DFT results

PET-MAD (a learned potential) gives Si hopping along Si¹⁺-O-Si²⁺ at a Si(110)/SiO2 interface, model C (across 20: Si-O-Si 139°) at +3.2% strain a formation energy relative to the atom in crystalline Si of 1.90 eV and an energy change in the hop of 0.700 eV.
HSE06 predicts that S hopping along Si⁴⁺-O-S(for Si⁴⁺) in amorphous SiO2, model A (across 31: Si-O-Si 142°) has a formation energy relative to the atom in crystalline Si of 1.29 eV, an energy change in the hop of -1.34 eV and a migration barrier of 0.0491 eV.
PET-MAD (a learned potential) predicts that the Te diffusion step Si(2+)–O–Si(2+) at the interface of SiO2 with (001)-oriented silicon (structural model A, across 10, θ(Si–O–Si) = 139°) has a formation energy relative to the atom in crystalline Si of 1.05 eV and a migration barrier of 0.241 eV.
HSE06 gives P hopping along Si³⁺-O-Ge(for Si⁴⁺) at a Si(001)/SiO2 interface, model A (across 28: Si-O-Si 167°) a formation energy relative to the atom in crystalline Si of 4.53 eV and a migration barrier of 0.325 eV.
PET-MAD (a learned potential) gives the O–Si⁴⁺–O migration pathway of Ge around site 25 at the SiO2/Si(110) interface (model A, Si–O–Si = 143° and 147°, strain ε = -0.1%) a formation energy relative to the atom in crystalline Si of 3.93 eV and a migration barrier of 0.573 eV.
PET-MAD (a learned potential) predicts that Si hopping along O-Si⁴⁺-S(for O) at a Si(001)/SiO2 interface, model A (around 32: Si-O-Si 167° and 165°) at +0.7% strain has a formation energy relative to the atom in crystalline Si of 3.96 eV and a migration barrier of 0.456 eV.
PET-MAD (a learned potential) gives As hopping along O-Si⁴⁺-O at a Si(111)/SiO2 interface, model D (around 20: Si-O-Si 140° and 155°) a formation energy relative to the atom in crystalline Si of 4.02 eV and an energy change in the hop of 0.463 eV.
HSE06 gives interfacial B hopping in -1.2%-strained Si(001)/SiO2 (model A, path Si⁰-Si¹⁺-O, entry 29: r(Si-Si) = 2.37 Å, θ(Si-O-Si) = 141°) a formation energy relative to the atom in crystalline Si of 2.69 eV, an energy change in the hop of -0.839 eV and a migration barrier of 0.253 eV.
PET-MAD (a learned potential) predicts that As hopping along Se(for O)-Si⁴⁺-O at a Si(111)/SiO2 interface, model D (around 24: Si-O-Si 145° and 134°) has a formation energy relative to the atom in crystalline Si of 3.60 eV and an energy change in the hop of 1.37 eV.
r2SCAN (VASP, relaxed) gives the O–Si⁴⁺–O migration pathway of Pb around site 12 at the SiO2/Si(110) interface (model A, Si–O–Si = 131° and 129°, strain ε = +3.8%) a formation energy relative to the atom in crystalline Si of 2.50 eV and an energy change in the hop of 0.519 eV.
HSE06 (VASP, on a learned potential's structure) gives the Si⁰→Si³⁺→O hop of phosphorus in model C of the Si(110)/SiO2 interface (entry 40: Si-Si distance 2.34 Å, Si-O-Si angle 140°) a formation energy relative to the atom in crystalline Si of 2.58 eV and an energy change in the hop of 0.933 eV.
PET-MAD (a learned potential) gives an elementary aluminum diffusion step from O to O past Si⁴⁺ at the interface of SiO2 with (111)-oriented silicon (structural model A, site 5, Si-O-Si bridges of 124° and 117°) a formation energy relative to the atom in crystalline Si of 2.37 eV and an energy change in the hop of -1.53 eV.
r2SCAN (CP2K, on a learned potential's structure) gives the Si⁰ → Si³⁺ → O pathway for C diffusion at the Si(110)–SiO2 interface (model H, entry 38, Si–Si = 2.33 Å, Si–O–Si = 137°) a formation energy relative to the atom in crystalline Si of 0.253 eV and an energy change in the hop of 4.45 eV.
PET-MAD (a learned potential) predicts that Si hopping along Si¹⁺-O-Ge(for Si⁴⁺) at a Si(110)/SiO2 interface, model A (across 28: Si-O-Si 150°) at -0.1% strain has a formation energy relative to the atom in crystalline Si of 2.44 eV and an energy change in the hop of -0.878 eV.
PET-MAD (a learned potential) gives O-to-O hopping of antimony across Si⁴⁺ in glassy SiO2 (model A, around site 53, ∠SiOSi = 132° and 145°) a formation energy relative to the atom in crystalline Si of 2.33 eV, an energy change in the hop of 0.745 eV and a migration barrier of 1.31 eV.
HSE06 (VASP, on relaxed structures, arrangements: 3) predicts that the O→Si⁴⁺→O jump of Pt around site 46 in a-SiO2 model F (Si-O-Si bond angles of 125° and 122°) has a formation energy relative to the atom in crystalline Si of 3.49 eV and an energy change in the hop of 0.395 eV.